First-principles data

Crystal, System, Functional, Remark, Result
amorphous-phase InGaZnO₄, "Ga atom (bonded to 4 O; to 5 O without the defect; 2.29 Å from the defect) at an O vacancy (charge +2; the missing O was bonded to 1 In, 1 Ga and 1 Zn; nearest metals In at 2.1 Å, Ga at 2.3 Å, Zn at 2.4 Å, In at 3.0 Å and In at 3.4 Å)", LAK on r²SCAN geometries, such values missed their lab check; a learned potential made the glass, nuclear quadrupole coupling constant C_Q of ⁷¹Ga 26.7 MHz
clean TiN(100) surface, "bis(ethylcyclopentadienyl)ruthenium adsorbed on a full inhibitor layer of pyrrole (bound by pyrrole → C4H4N* + ½ H2; 3.9 per nm²), less one molecule per cell,, lateral cell area 1.78 nm², under 10 Pa of gas", transition-state theory on optB88-vdW//r²SCAN+rVV10, "not checked against measurements; the adsorbed precursor has a lower state, perhaps behind a barrier; the inhibitors move aside, over an unknown barrier; with estimated vibrations", "log10(equilibrium coverage) of the molecularly adsorbed species at 250 °C, as a fraction of sites and with reactions neglected -2.4"
bare (0001) face of ruthenium, "bis(2,4-dimethylpentadienyl)ruthenium adsorbed on a full inhibitor layer of butanethiol (bound by BuSH → C4H9S* + ½ H2; 5.7 per nm²), less one molecule per cell,, lateral cell area 1.57 nm², under 10 Pa of gas", transition-state theory on rev-vdW-DF2//r²SCAN+rVV10, not checked against measurements; with estimated vibrations, "log10(equilibrium coverage) of the molecularly adsorbed species at 250 °C, as a fraction of sites and with reactions neglected -10.3"
bare (111) face of copper, "inhibitor layer of methanesulfonic acid (bound by MeSO3H → CH3SO3* + ½ H2), supercell area of 1.48 nm²", optB88-vdW//r²SCAN+rVV10, r2SCAN+rVV10 missed its lab check on layers' densities and losses, coverage-dependent reaction energy per added molecule (4 to 4.7 molecules per nm²) -0.94 eV; coverage-dependent reaction energy per added molecule (4.7 to 5.4 molecules per nm²) -0.43 eV; coverage-dependent reaction energy per added molecule (5.4 to 6.1 molecules per nm²) 0.89 eV
Rh_Ru in a-Ru₃₇Ta₃₇N₂₆, "mean across local environments, one per site", RPBE on r²SCAN geometries, not checked against measurements; a learned potential made the glass; only 2 sites gave a value; sites were chosen for an easy hop of the host's atom, energy barrier for hopping into an adjacent Ru vacancy 1.23 eV
Pd_Ru in a-Ru₅₀Ta₅₀, "mean across local environments, one per site", RPBE on r²SCAN geometries, not checked against measurements; a learned potential made the glass; only 2 sites gave a value, substitution energy relative to bulk Pd and bulk Ru 0.00 eV
amorphous In-Ga-Zn oxide (In:Ga:Zn = 4:2:3), "Ga atom (bonded to 4 O at 1.85 to 1.92 Å) (the higher in coupling of 2 such), defect-free, quenched sample 2", LAK on r²SCAN geometries, such values missed their lab check; a learned potential made the glass, nuclear quadrupole coupling constant C_Q of ⁷¹Ga 15.9 MHz
Si (silicon), "substitutional Br impurity, defects of charge +1 at 1 × 10²⁰ cm⁻³, no scattering by free electrons or holes", PBEsol (partly with r²SCAN force constants) + T-matrix and Boltzmann transport, "the same calculation in r2SCAN missed its lab check on dopants that give free carriers; rough, as its electronic state depends on the k-points", mean defect scattering rate of 1 THz phonons 0.80 ns⁻¹; mean defect scattering rate of 1.5 THz phonons 7.0 ns⁻¹; mean defect scattering rate of 2 THz phonons 310 ns⁻¹; mean defect scattering rate of 3 THz phonons 140 ns⁻¹; mean defect scattering rate of 4 THz phonons 150 ns⁻¹; mean defect scattering rate of 6 THz phonons 120 ns⁻¹
standard-density a-SiO₂ network prepared by the bond-switch technique, "one Kr atom, lowest-energy site in one cell, centered 3.25 Å from the nearest atom of the pristine glass, shortest contact Kr–O 3.27 Å", r²SCAN on r²SCAN+rVV10 geometries, not checked against measurements; the glass is a bond-switching model, "E_sol (vs. free gas, < 0 if bound) -0.08 eV"
the reaction BH3* → BH2* + H* on Mo(110) precovered with 8.9 Cl per nm², 1.12 nm² cell, rev-vdW-DF2, "this method missed its lab check on clean surfaces' barriers; the layer rearranges into a higher form than its reference, and a lower one may exist", activation barrier relative to the adsorbed reactant 0.32 eV; reverse reaction barrier with respect to separately adsorbed products 0.56 eV
"isolated Ir atom on unsupported graphene with a tetravacancy centred on one C site, its three neighbours also missing", -, r²SCAN+rVV10, "not checked against measurements; the atom falls into the opening, which then holds it; leaving the opening costs more", trans-sheet penetration energy barrier measured from the as-landed position 0.00 eV
P_Sc at the Σ5 (210)[001] STGB in L1₂ Al₃Sc, solute coverage of one atom per 1.12 nm², RPBE, not checked against measurements; the solute relaxes over 1 Å off that site, "E_seg at the most stable segregation site, relative to a substitutional site in bulk Al₃Sc (negative if bound) -1.21 eV"